the study of a defect (r²SCAN+rVV10, against HSE06's band edges, with one trapped carrier's self-interaction removed) gives interstitial aluminum in cubic Mg3HgTe4 [#215] a defect's formation energy in mid-gap, under the growth that favours it of 1.79 eV and an interstitial's formation energy in mid-gap, from its element of 0.84 eV.

r²SCAN predicts that BiCrO3 [Pnma] has a density of 8.83 g/cm³, an energy above competing phases of 22 meV/atom and a cohesive energy of 4.70 eV/atom. In experiments on BiCrO3 (perovskite, C2/c), the density is 8.715 g/cm³ (from unit-cell volume).

r²SCAN+rVV10 gives orthorhombic SrSnS3 [#62] an energy of formation of -1.34 eV/atom.

r²SCAN predicts that cubic Zr2TcRh [#225] has an energy of formation of -0.70 eV/atom.